| formula | space group | functional | absorption of a small sphere in water (400 to 700 nm) [μm²/μm³] | absorption of a small sphere in water (700 to 1350 nm) [μm²/μm³] |
|---|---|---|---|---|
| SrCaAg | C2/m, #12 | r²SCAN | 59 | 6.0 |